IrPdCuAl (F-43m) | HISS | near-Fermi-level density of states (DOS, window half-width ≈ 0.2 eV) 0.258 states/eV per atom | ⟨v_F⟩ 7.952 10⁵ m/s
A15 Mo | DFT-PBEsol | near-Fermi-level density of states (DOS, window half-width ≈ 0.2 eV) 0.627 states/eV per atom
SrRuIrSi2 (I-4m2) | MS2 | near-Fermi-level density of states (DOS, window half-width ≈ 0.2 eV) 0.459 states/eV per atom
Zn₆TiMg₂ (P6/mmm, no. 191) | vdW-DF | near-Fermi-level density of states (DOS, window half-width ≈ 0.2 eV) 0.550 states/eV per atom
MgCu2Sn2 (C2/m) | AM05 | near-Fermi-level density of states (DOS, window half-width ≈ 0.2 eV) 0.298 states/eV per atom
Hf2TiSe4Te2 (C2/m) | vdW-DF3-opt2 | near-Fermi-level density of states (DOS, window half-width ≈ 0.2 eV) 0.293 states/eV per atom
Ag₃Au (I4/mmm, no. 139), -1% biaxial strain in the (001) plane | DFT-r2SCAN | near-Fermi-level density of states (DOS, window half-width ≈ 0.2 eV) 0.250 states/eV per atom | ⟨v_F⟩ 13.41 10⁵ m/s | strain energy 1.187 meV/atom | ⟨σ_∥⟩ (tension positive) -1.060 GPa
Au₄Nb (I4/m, no. 87), -0.8% uniaxial strain along [001] | DFT-PBEsol | near-Fermi-level density of states (DOS, window half-width ≈ 0.2 eV) 0.949 states/eV per atom | strain energy 0.240 meV/atom | uniaxial normal stress (compression negative) -0.476 GPa